Calculated properties

| Crystal | Space group | System | Functional | Remark | top zone-centre optical mode [cm^-1] |
|---|---|---|---|---|---|
| BeZn2Te3 | P3m1 | P = 1 GPa | CHGNet 0.3.0 (machine-learned potential) | without LO-TO splitting | 428 |
| BAlN2 | R3m | - | GGA-PBEsol | without LO-TO splitting | 1150 |
| CsAgHfF6 | P312 | +4.5% [1-100]/[11-20] shear strain | PET-OMat-S (machine-learned potential) | without LO-TO splitting | 559 |
| KNbO2 | R3m | - | r²SCAN | without LO-TO splitting | 634 |
| YHfNi | P4/nmm | - | PET-OMat-S (machine-learned potential) | without LO-TO splitting | 199 |
| TaNbMo8 | Cmmm | - | MACE-MPA-0 (machine-learned potential) | without LO-TO splitting | 249 |
| In2BiSbS6 | Pmn2_1 | +1.5% (100) biaxial strain, out-of-plane dimension fixed | r²SCAN | without LO-TO splitting | 326 |
| ScZnAlO4 | R3m | - | PET-OMAD-S (machine-learned potential) | without LO-TO splitting | 685 |
| Mg2CuAlSe4 | I-42m | +3% biaxial strain in the (100) plane, other dimensions held | PET-OMAD-S (machine-learned potential) | without LO-TO splitting | 319 |
| Na2CdOTe | P4/mmm | - | vdW-DF2 | without LO-TO splitting | 305 |
| B7N2P4As | R3m | - | r²SCAN | without LO-TO splitting | 1005 |
| ZnAs | Pbca | P = 16 GPa | r²SCAN | without LO-TO splitting | 307 |